First-principles data

Compound; System; Method; Remark; E_vac − E_CBM [eV]
BiSbS3; ultrathin sheet, strained +1.5% along both in-plane axes; PBEsol+D3(BJ); doubtful; 5.37
WMoO6; ultrathin sheet; LDA+U; doubtful; 7.66
Re3Te2Se2Br; ultrathin sheet, strained +1% along both in-plane axes; HSE06@PBE; -; 4.73
GeSc2Se2Te2; ultrathin sheet; GGA-PBE; doubtful; 5.72
AsI3; sheet, +2% biaxial strain in its plane; GGA-PBEsol; -; 4.02
MnBiSbTe4; ultrathin sheet, strained +1.2% along both in-plane axes; r2SCAN+rVV10; -; 4.15
SnSSe; ultrathin sheet; HSE03; -; 5.07
MoO2; ultrathin sheet, strained +2% along both in-plane axes; GGA-PBEsol; -; 5.91
GaTe; ultrathin sheet, uniaxial strain of +6% in the sheet plane, transverse to the shortest primitive vector, no Poisson relaxation; GGA-PBE; -; 4.28
PtPdSe2S2; ultrathin sheet, +1.5% uniaxial strain along the shortest lattice vector, other dimensions fixed; PBEsol+SOC; doubtful; 4.56
GeBi2Se2Te2; ultrathin sheet; PBE+rVV10L; doubtful; 5.01
Ge2SeS; ultrathin sheet; GGA-PBE; -; 3.25
Hf3ZrSe7Te; ultrathin sheet, strained +2.4% along both in-plane axes; GGA-PBE; -; 4.94
Mg4I5Br3; sheet, +3% biaxial strain in its plane; GGA-PBEsol; -; 2.91
HfS2; ultrathin sheet, +2% uniaxial strain along the shortest lattice vector; LDA; -; 5.53
Sn2PtSSe5; sheet, +4.5% biaxial strain in its plane; GGA-PBEsol; doubtful; 4.91
As2Te3; ultrathin sheet; LDA+SOC; -; 4.44
Sb2S3; ultrathin sheet; HSE06@PBE; -; 3.92
Sn2Ge2SeTe3; ultrathin sheet, strained +0.8% along both in-plane axes; HSE03; doubtful; 3.63
WMoS4; sheet; HSE06@PBE; -; 3.77
MoS2; sheet, +4% biaxial strain in its plane; HSE; -; 4.72
PbSnNF; ultrathin sheet; GGA-PBE; doubtful; 4.85
BiSb3Se2Te4; ultrathin sheet, in-plane uniaxial ε = -0.8%, ⊥ shortest lattice translation; HSE; -; 4.14
Ge2PBr; ultrathin sheet, strained +1% along both in-plane axes; optB88-vdW; -; 4.55